Calculated properties

| Crystal | Case | Theory | Remark | Energy relative to O on the surface [eV] |
|---|---|---|---|---|
| subsurface oxygen occupying an interstitial position in Si-terminated C54-type TiSi₂(111) | axes a < b < c, the most weakly bound atom of an adsorbed layer of 10.3 O atoms/nm² (7 per cell), with the others left on the surface, most stable site 2.15 to 4.3 Å deep | rev-vdW-DF2 | this method missed its lab check on pure metals; the clean surface is partly reconstructed; reference state: metastable, as a structure with one of the layer's atoms under the surface lies lower | 2.19 |
| O at a subsurface interstitial site of Al-terminated Al₃Ta(110) | the most weakly bound atom of an adsorbed layer of 10.0 O atoms/nm² (7 per cell), with the others left on the surface, most stable site 2.15 to 5 Å deep | RPBE on rescaled rev-vdW-DF2 geometries | the same calculation in rev-vdW-DF2 missed its lab check on pure metals; reference state: metastable, as a structure with one of the layer's atoms under the surface lies lower | 1.96 |
| subsurface interstitial O under the Ni-terminated δ-Ni2Si(100) surface | axes b < a < c, the most weakly bound atom of an adsorbed layer of 9.6 O atoms/nm² (5 per cell), with the others left on the surface, most stable site up to 2.15 Å deep | BEEF-vdW on rescaled rev-vdW-DF2 geometries | the same calculation in rev-vdW-DF2 missed its lab check on pure metals; a host atom moved far off its site; metastable, as a structure with a displaced host atom lies lower; reference state: metastable, as a structure with another adatom moved lies lower | 0.74 |
| O at a subsurface interstitial site of Si-terminated NiSi₂(111) | the most weakly bound atom of an adsorbed layer of 5.9 O atoms/nm² (3 per cell), with the others left on the surface, most stable site up to 2.58 Å deep | BEEF-vdW on rescaled rev-vdW-DF2 geometries | the same calculation in rev-vdW-DF2 missed its lab check on pure metals; the layer reconstructs the surface, and other reconstructions may be lower; a whole plane shifted sideways, so it may depend on the slab's size; reference state: metastable, as a structure with a displaced host atom lies lower | 0.96 |
| subsurface interstitial O under the Rh(111) surface | the most weakly bound atom of an adsorbed layer of 5.3 O atoms/nm² (3 per cell), with the others left on the surface, most stable site up to 2.15 Å deep | RPBE on rescaled rev-vdW-DF2 geometries | the same calculation in rev-vdW-DF2 missed its lab check on pure metals | 2.17 |
| subsurface interstitial O under the Si-terminated tetragonal WSi2(112) surface | the most weakly bound atom of an adsorbed layer of 4.8 O atoms/nm² (4 per cell), with the others left on the surface, most stable site 2.15 to 4.3 Å deep | r²SCAN+rVV10 on rescaled rev-vdW-DF2 geometries | the same calculation in rev-vdW-DF2 missed its lab check on pure metals | 4.54 |
| O at a subsurface interstitial site of Si-terminated NbSi₂(101̄2) | the most weakly bound atom of an adsorbed layer of 4.9 O atoms/nm² (5 per cell), with the others left on the surface, most stable site 2.15 to 4.3 Å deep | r²SCAN+rVV10 on rescaled rev-vdW-DF2 geometries | the same calculation in rev-vdW-DF2 missed its lab check on pure metals | 3.21 |
| O absorbed interstitially just under the (0001) surface of Ru | the most weakly bound atom of an adsorbed layer of 5.2 O atoms/nm² (3 per cell), with the others left on the surface, most stable site 2.15 to 4.3 Å deep | RPBE on rescaled rev-vdW-DF2 geometries | the same calculation in rev-vdW-DF2 missed its lab check on pure metals | 3.81 |